At the QSGW with the vertex level, Ga2S3 in Cmc21 shows an E_g (QSGW with vertex corrections) of 3.93 eV and a vertex-corrected QSGW direct band gap of 3.93 eV. When Ga2S3 (Cc) is measured, the band gap is 3.4 eV. When Ga2S3 (α) is measured, the optical gap is 3.42 eV (77 K).